Crystal & Symmetry & System & Functional & Remark & Result \\
\hline
monoclinic Cu$_{2}$ZrSe$_{3}$ & C2/m & - & SG4 & - & formation energy per atom -0.8 eV atom⁻¹ \\
tetragonal Ba$_{2}$IrO$_{4}$ & I4/mmm & uniaxial strain ε = -1.5% along [110] & TM & - & mean density of states in a window of roughly ±0.2 eV centred on E$_{F}$ 0.532 states/eV per atom; elastic strain energy 1.969 meV/atom; uniaxial tensile stress (negative in compression) -2.586 GPa \\
tetragonal Mg$_{4}$RhAg & P4/mmm & under an applied pressure of 3 GPa & MS-B86bl & - & mean atomic volume 18 Å³ per atom \\
rhombohedral Ca$_{3}$Al$_{2}$Se$_{6}$ & R3 & - & DFT (r2SCAN) & - & effective mass of electrons 0.32 m_e \\
WHfMo2S8 & P-6m2 & on the lattice of WTiMo2S8 & rev-vdW-DF2 & - & calculated band gap E$_{g}$ 0.0 eV \\
tetragonal Hf$_{2}$TiRh & P4/mmm & - & DFT-PBEsol & - & mean density of states in a window of roughly ±0.2 eV centred on E$_{F}$ 1.256 states/eV per atom; mean carrier speed at the Fermi energy 2.732 10⁵ m/s; VRH shear modulus G 57.09 GPa; isotropic Young's modulus in the Voigt–Reuss–Hill (VRH) scheme 151.5 GPa; elastic modulus C$_{11}$ 210.5 GPa; elastic modulus C$_{12}$ 122.8 GPa \\
trigonal RbNaAsH & P3m1 & - & DFT-PBEsol & doubtful & average electronic part of the relative permittivity 5.502; isotropically averaged refractive index n(λ → ∞) 2.346 \\
monoclinic Ba$_{4}$PI$_{4}$Br & C2/m & - & AM05 & - & calculated direct band gap 1.707 eV \\
Ni2In-type strontium fluoride & - & - & r²SCANh & - & calculated band gap E$_{g}$ 8.0 eV \\
cubic TaRuP & F$\bar{4}$3m & - & DFT-PBEsol & - & mean atomic volume 16 Å³ per atom \\
tetragonal MgHgZn$_{2}$Se$_{4}$ & P$\bar{4}$m2 & - & PET-OMAD-S+D3(BJ) (machine-learned potential) & - & elastic modulus C$_{44}$ 26.00 GPa; Poisson's ratio ν$_{H}$ in the Hill approximation 0.357; isotropic aggregate V$_{P}$ 3.812 km s⁻¹; v$_{t}$ (polycrystal) 1.796 km s⁻¹; Debye temperature derived from elastic moduli 208.6 K \\
Ge3Ga3Sb3SeS2 & P31m & -1% uniaxial strain along [11-20] & r²SCAN+D3(BJ) & - & calculated direct band gap 0.564 eV \\
orthorhombic Rb$_{2}$NaAgTiSe$_{4}$ & C222 & - & PET-MAD-S 1.6+D3(BJ) (machine-learned potential) & - & bulk modulus B$_{0}$ 20 GPa \\
orthorhombic ordered YIn$_{1.5}$Al$_{1.5}$ & Pmmm & - & hybrid DFT (HSE06) & doubtful: the k-mesh, or the interpolation on it, may be too coarse & mean density of states in a window of roughly ±0.2 eV centred on E$_{F}$ 0.378 states/eV per atom \\
Ta4WNb & P4/mmm & - & PET-MAD-S 1.6 (machine-learned potential) & - & mean atomic volume 18 Å³ per atom \\
tetragonal Ba$_{2}$MgSe$_{2}$I$_{2}$ & I4/mmm & lattice fixed to that of Ba$_{2}$MgS$_{2}$I$_{2}$ & DD-RSH-CAM+SOC & - & calculated band gap E$_{g}$ 3.0 eV \\
tetragonal Sr$_{4}$Sb$_{2}$O & I4mm & - & SevenNet-0+D3(BJ) (machine-learned potential) & doubtful & lowest optical phonon frequency at Γ (imaginary shown as negative) 57.07 cm-1 \\
HfSeTe & P3m1 & +3% biaxial strain in the (0001) plane & r²SCAN+rVV10 & - & mean atomic volume 29 Å³ per atom \\
Mo4CoSi & I422 & - & LAK & doubtful: it includes the strain energy of another functional's geometry & formation energy per atom -0.1 eV atom⁻¹ \\
cubic ZrRuFeSn & F$\bar{4}$3m & uniaxial strain ε = +2.4% along [110] & rMS-RPBEl & - & calculated band gap E$_{g}$ 0.2 eV \\
rhombohedral ordered InAs$_{0.25}$Sb$_{0.75}$ & R3m & - & DFT-PBEsol & - & mean atomic volume 33 Å³ per atom \\
monoclinic Tl$_{2}$MoO$_{2}$S$_{2}$ & C2/c & lattice fixed to that of K$_{2}$MoO$_{2}$S$_{2}$ & DFT-PBEsol & without LO-TO splitting & top zone-centre optical mode 839 cm-1 \\
tetragonal Ca$_{2}$ScAg$_{3}$ & P4/mmm & - & WC & - & formation energy per atom -0.3 eV atom⁻¹ \\
monoclinic KC$_{2}$N$_{2}$Br & C2/m & - & DFT (r2SCAN) & - & formation energy per atom 0.0 eV atom⁻¹ \\
monoclinic TaPt$_{5}$ & P2/m & - & r²SCAN+SOC & - & calculated band gap E$_{g}$ 0.0 eV \\
YAuTe2 & R-3m & - & rev-vdW-DF2 & - & mean atomic volume 37 Å³ per atom \\
GaCl2I & C2/m & at 1.5 GPa & r²SCAN+rVV10 & - & mean atomic volume 30 Å³ per atom \\
cubic NaLiSe & F$\bar{4}$3m & - & PBEsol+SOC & - & reciprocal of the direction-averaged inverse hole effective mass 0.647 m_e \\
rhombohedral KLiSe$_{6}$At$_{2}$ & R3 & - & DFT (r2SCAN) & - & formation energy per atom -0.3 eV atom⁻¹ \\
Nb2Ni & I4/mcm & +2.4% biaxial strain in the (100) plane, other dimensions held & vdW-DF3-opt2 & - & mean density of states in a window of roughly ±0.2 eV centred on E$_{F}$ 1.263 states/eV per atom \\
tetragonal Fe$_{2}$Co$_{3}$ & I4/mmm & - & HSE12 & - & mean density of states in a window of roughly ±0.2 eV centred on E$_{F}$ 0.174 states/eV per atom; DOS spin polarization near E$_{F}$ 17.84 %; largest single-site spin moment (m$_{max}$) 3.288 Bohr magnetons \\
InGaSeTe & P3m1 & -0.5% biaxial strain in the (0001) plane & DFT (LDA) & - & mean atomic volume 28 Å³ per atom \\